{"formula": "F₂O₅Rb₃U₂", "sg": "Cmcm, no. 63", "xc": "r²SCAN+U", "me* along b [m_e]": 5.3, "electron mass parallel to the c-axis [m_e]": 8.3, "electron effective mass along [100] [m_e]": 9.8}
{"formula": "aminophenazone (C₁₃H₁₇N₃O)", "sg": "P2₁, no. 4", "xc": "r²SCAN+rVV10", "me* along b [m_e]": 4.0, "me* at 9° from the ab-plane normal [m_e]": 18}
{"formula": "Cl₂Ni₅O₁₂Te₄", "sg": "C2/c, no. 15", "xc": "r²SCAN+U+rVV10", "me* along b [m_e]": 6.7}
{"formula": "MnO₈P₂Ra", "sg": "C2/m, no. 12", "xc": "r²SCAN+U", "me* along b [m_e]": 9.7, "me* (3° from [10−1]) [m_e]": 12}
{"formula": "CrF₁₂Li₆", "sg": "R-3, no. 148", "xc": "DFT-r2SCAN", "electron eff. mass (ab plane) [m_e]": 39, "electron mass parallel to the c-axis [m_e]": 48}
{"formula": "H₆LiNaZn₂", "sg": "C2/c, no. 15", "xc": "DFT-r2SCAN", "electron mass 4° off the c-axis [m_e]": 0.23, "me* along b [m_e]": 0.60, "me* at 4° from the (100) plane normal [m_e]": 1.1}
{"formula": "Br₁₂Mn₅Na", "sg": "C2/m, no. 12", "xc": "r²SCAN+U+rVV10", "me* along b [m_e]": 24, "me* (3° from [101]) [m_e]": 32}
{"formula": "Hg₅I₂", "sg": "C2/m, no. 12", "xc": "r²SCAN+rVV10", "me* along b [m_e]": 0.072, "electron mass 2° off the c-axis [m_e]": 0.089, "me* at 2° from the (100) plane normal [m_e]": 0.23}
{"formula": "CeLi₃Te₃", "sg": "R-3, no. 148", "xc": "r²SCAN+rVV10", "electron eff. mass (ab plane) [m_e]": 44}
{"formula": "Ac₃Co₂LiO₉", "sg": "P-3m1, no. 164", "xc": "r²SCAN+U", "electron eff. mass (ab plane) [m_e]": 1.2, "electron mass parallel to the c-axis [m_e]": 1.6}
{"formula": "BaCu2GeS4", "sg": "P3121", "xc": "DFT-r2SCAN", "electron eff. mass (ab plane) [m_e]": 0.30, "electron mass parallel to the c-axis [m_e]": 0.31}
{"formula": "BrFeO₇Te₃", "sg": "P2₁/c, no. 14", "xc": "r²SCAN+U", "electron mass parallel to the c-axis [m_e]": 23}